Calculations on TlSc4Se3 (P63/mmc) with anisotropic Eliashberg theory in r2SCAN yield a superconducting temperature by anisotropic Eliashberg theory in r2SCAN of 2.8 K.
With derived from AMSET without the carriers' screening of phonons (r2SCAN's bands fitted to HSE06's, with spin-orbit coupling), and from the phonons' Boltzmann equation (r2SCAN), we obtain for La6WO12 (R-3) a peak figure of merit with electrons at 900 K for the lattice scaled from 300 K of 0.0127.